Simulation summary

HSE06 hybrid DFT predicts that hafnium incorporated on the aluminum sublattice adjacent to nitrogen incorporated on the oxygen sublattice in alpha-alumina (remark: some electrons of Hf_Al(-2) may be the host's own) has an E_bind for Fermi level at the conduction band minimum (energy cost of separating the pair) of -0.26 eV.